First-principles data

Within RPBE, germanium (Ge) (Fd$\bar{3}$m, No. 227) (stretched along [111], otherwise unconstrained) is found to have a true axial stress σ$_t$ under 15% tensile strain of 10.7 GPa, a true axial stress σ$_t$ under 17.5% tensile strain of 10.9 GPa, a true axial stress σ$_t$ under 18.8% tensile strain of 10.8 GPa and a true axial stress σ$_t$ under 20% tensile strain of 10.3 GPa.